Computed values

## MoSi2 (molybdenum disilicide) (I4/mmm, No. 139), Mg atom occupying a Si lattice site, element-rich limits at μ_i = μ_i(pure element) or where a vacancy formation energy reaches zero, other compounds neglected
RPBE on r2SCAN geometries results
remark: not checked against measurements; may not be converged with the cell's size
solution energy of Mg under Mo-rich conditions, relative to bulk Mg: 0.57 eV
solution energy of Mg under Si-rich conditions, relative to bulk Mg: 1.26 eV

## NbAl3 (niobium trialuminide) (I4/mmm, No. 139), Hf atom occupying a Nb lattice site
optB86b-vdW on r2SCAN geometries results
remark: not checked against measurements
dissolution energy of Hf with elemental bulk Hf and Nb as reference states: 0.27 eV

## interstitial Co in amorphous Al2SiO5, charge q = +3, E_F − E_VBM = E_g/2, mean of the per-cell minimum-energy sites
HSE06 on r2SCAN geometries results
remark: not checked against measurements; a learned potential made the glass; charge or spin leaves the guest in some cells; an electronic state is unsure
solution energy relative to an isolated Co atom: -0.39 eV

## ZrB2 (zirconium diboride) (P6/mmm, No. 191), Ir atom occupying a B lattice site
r2SCAN meta-GGA results
remark: not checked against measurements; may not be converged with the cell's size
dissolution energy of Ir with elemental bulk Ir and B as reference states: 4.36 eV

## interstitial Ni in amorphous GeS2, charge q = +1, E_F − E_VBM = E_g/2, mean of the per-cell minimum-energy sites
DD-PBE0 on r2SCAN geometries results
remark: not checked against measurements; a learned potential made the glass; the guest binds to a flaw of the glass in some cells
solution energy relative to an isolated Ni atom: -3.38 eV

## NbN (niobium nitride) (P-6m2, No. 187), Ti atom occupying a Nb lattice site
RPBE on r2SCAN geometries results
remark: not checked against measurements
dissolution energy of Ti with elemental bulk Ti and Nb as reference states: -0.56 eV

## Mo3Si (trimolybdenum silicide) (Pm-3n, No. 223), Cu atom occupying a Mo lattice site
RPBE on r2SCAN geometries results
remark: not checked against measurements
dissolution energy of Cu with elemental bulk Cu and Mo as reference states: 1.83 eV

## MoN (molybdenum mononitride) (Pnma, No. 62), Ga atom occupying a Mo lattice site, element-rich limits at μ_i = μ_i(pure element) or where a vacancy formation energy reaches zero, other compounds neglected
RPBE on r2SCAN geometries results
remark: not checked against measurements; the perfect host can distort, which makes this less sure
solution energy of Ga under Mo-rich conditions, relative to bulk Ga: 1.96 eV
solution energy of Ga under N-rich conditions, relative to bulk Ga: 1.52 eV

## Ti2AlN (P63/mmc), Ge on Al's site
optB86b-vdW on r2SCAN geometries results
remark: not checked against measurements
dissolution energy of Ge with elemental bulk Ge and Al as reference states: -0.28 eV

## MoP (molybdenum phosphide) (P-6m2, No. 187), bound N–vacancy pair, with the vacancy on the Mo site,, N adjacent to 3 P and 1 Mo, including the cost of creating the vacancy, NH3 as N source with H2 as by-product, elemental reservoir for the removed Mo
PBEsol on rescaled r2SCAN geometries results
remark: not checked against measurements
solution energy without ZPE correction: 4.87 eV
ZPE-corrected solution energy (ZPE from r2SCAN): 4.46 eV

## Ti3SiC2 (titanium silicon carbide) (P63/mmc, No. 194), bound O–vacancy pair, with the vacancy on the Ti site,, vacancy-trapped O, energetically preferred among inequivalent Ti sites, 3 Ti nearest neighbours, plus one Si atom transferred from its own site to an Ti site, vacancy creation counted, O from O2 gas, extracted Ti to the pure element
r2SCAN+rVV10 on rescaled r2SCAN geometries results
remark: not checked against measurements
solution energy without ZPE correction: 0.81 eV
ZPE-corrected solution energy (ZPE from r2SCAN): 0.84 eV

## NbSi2 (niobium disilicide) (P6222, No. 180), Zr atom occupying a Nb lattice site, element-rich limits at μ_i = μ_i(pure element) or where a vacancy formation energy reaches zero, other compounds neglected
RPBE on r2SCAN geometries results
remark: not checked against measurements
solution energy of Zr under Nb-rich conditions, relative to bulk Zr: 0.12 eV
solution energy of Zr under Si-rich conditions, relative to bulk Zr: -1.46 eV

## TiC (titanium carbide) (Fm-3m, No. 225), bound P–vacancy pair, with the vacancy on the C site,, P coordination: 6 Ti, incl. E_f(V_C) vs. elemental C, P source: P2 gas
RPBE on rescaled r2SCAN geometries results
remark: not checked against measurements
solution energy without ZPE correction: 0.35 eV
ZPE-corrected solution energy (ZPE from r2SCAN): 0.41 eV

## Nb (Im-3m), interstitial Ir
r2SCAN meta-GGA results
remark: not checked against measurements
Ir defect formation energy (reference: elemental bulk Ir): 1.70 eV

## Ta2N (ditantalum nitride) (P-31m, No. 162), interstitial Br atom, most stable site, Br next to 6 Ta and 3 N, host Ta/N displaced off the lattice sites, Br taken from Br2 gas
r2SCAN+rVV10 on rescaled r2SCAN geometries results
remark: not checked against measurements; the lowest interstitial has a host atom off its site, which may take a high barrier to reach; in the undisturbed crystal it would dissolve less, bind to vacancies more strongly and perhaps move faster; the small cell strains the interstitial, raising its energy
solution energy without ZPE correction: 7.44 eV
ZPE-corrected solution energy (ZPE from r2SCAN): 7.48 eV

## WSi2 (tungsten disilicide) (I4/mmm, No. 139), Re atom occupying a Si lattice site
optB86b-vdW on r2SCAN geometries results
remark: not checked against measurements; may not be converged with the cell's size
dissolution energy of Re with elemental bulk Re and Si as reference states: 3.91 eV

## Ta2AlC (P63/mmc, No. 194), Be atom occupying an Al lattice site
r2SCAN meta-GGA results
remark: not checked against measurements
dissolution energy of Be with elemental bulk Be and Al as reference states: 1.07 eV

## Ti5Si3 (pentatitanium trisilicide) (P63/mcm, No. 193), Nb atom occupying a Ti lattice site, most stable of the symmetry-inequivalent sites
r2SCAN meta-GGA results
remark: not checked against measurements
dissolution energy of Nb with elemental bulk Nb and Ti as reference states: 0.22 eV

## TaB2 (tantalum diboride) (P6/mmm, No. 191), interstitial W atom
RPBE on r2SCAN geometries results
remark: not checked against measurements; it pushes an atom of B off its site
W defect formation energy (reference: elemental bulk W): 9.68 eV

## Ta5N6 (P63/mcm, No. 193), Mg atom occupying a Ta lattice site, most stable of the symmetry-inequivalent sites
RPBE on r2SCAN geometries results
remark: not checked against measurements
dissolution energy of Mg with elemental bulk Mg and Ta as reference states: -1.24 eV

## IrO2 (iridium oxide) (P42/mnm, No. 136), Au atom occupying an Ir lattice site
RPBE on r2SCAN geometries results
remark: not checked against measurements
dissolution energy of Au with elemental bulk Au and Ir as reference states: 3.21 eV

## Ti2CN (I41/amd, No. 141), Au atom occupying a Ti lattice site, chemically ordered alloy
PBEsol on r2SCAN geometries results
remark: not checked against measurements
dissolution energy of Au with elemental bulk Au and Ti as reference states: 8.14 eV

## Ti (titanium) (P63/mmc, No. 194), substitutional Zn impurity
optB86b-vdW on r2SCAN geometries results
remark: not checked against measurements
Zn defect formation energy (reference: elemental bulk Zn): -0.31 eV

## Mo2N (dimolybdenum nitride) (I41/amd, No. 141), interstitial Re atom
RPBE on r2SCAN geometries results
remark: not checked against measurements; the host's order may not be its lowest; the perfect host can distort, which makes this less sure; a lower, disordered structure isn't counted
Re defect formation energy (reference: elemental bulk Re): 6.38 eV

## Mo2C (dimolybdenum carbide) (Pbcn, No. 60), bound Cl–vacancy pair, with the vacancy on the Mo site,, Cl at Mo vacancy, 3 Mo and 4 C neighbours, host C displaced off lattice sites, vacancy formation included, Cl2 gas and elemental Mo references
RPBE on rescaled r2SCAN geometries results
remark: not checked against measurements
solution energy without ZPE correction: 3.86 eV
ZPE-corrected solution energy (ZPE from r2SCAN): 3.90 eV

## Ni3Si (trinickel silicide) (Pm-3m, No. 221), Li atom occupying a Si lattice site
r2SCAN meta-GGA results
remark: not checked against measurements
dissolution energy of Li with elemental bulk Li and Si as reference states: 1.97 eV

## VN (vanadium nitride) (P-6m2, No. 187), Ir atom occupying a N lattice site
PBEsol on r2SCAN geometries results
remark: not checked against measurements; may not be converged with the cell's size
heat of solution of iridium (references: bulk Ir, N2): 10.32 eV

## glassy MgAl2O4, one H2 molecule, lowest-energy interstitial site of one cell, centre 2.37 Å from the nearest pristine host atom, shortest contact with the host H···O 2.31 Å
PBE0-D3(BJ) on r2SCAN+rVV10 geometries results
remark: not checked against measurements; a learned potential made the glass
incorporation energy relative to the isolated gas species (negative if bound): 0.22 eV

## Nb4N3 (I4/mmm, No. 139), Ca atom occupying a Nb lattice site, most stable of the symmetry-inequivalent sites
PBEsol on r2SCAN geometries results
remark: not checked against measurements
dissolution energy of Ca with elemental bulk Ca and Nb as reference states: 0.56 eV

## NbC (niobium carbide) (Fm-3m, No. 225), Sn atom occupying a C lattice site
PBEsol on r2SCAN geometries results
remark: not checked against measurements; the ideal crystal is unstable in this method
dissolution energy of Sn with bulk Sn and diamond as reference states: 7.04 eV

## AuAl2 (purple plague) (Fm-3m, No. 225), Co atom occupying an Al lattice site
PBEsol on r2SCAN geometries results
remark: not checked against measurements
dissolution energy of Co with elemental bulk Co and Al as reference states: 1.82 eV

## PtAl2 (platinum dialuminide) (Fm-3m, No. 225), K atom occupying an Al lattice site
optB86b-vdW on r2SCAN geometries results
remark: not checked against measurements
dissolution energy of K with elemental bulk K and Al as reference states: 3.52 eV